Compound; System; Functional; Remark; Energy of mixing from InGaSe2 and InAlSe2 as such sheets [meV/atom]
Ga2AlIn3Se6; isolated sheet; revTPSS; doubtful: it includes the strain energy of another functional's geometry; -2.651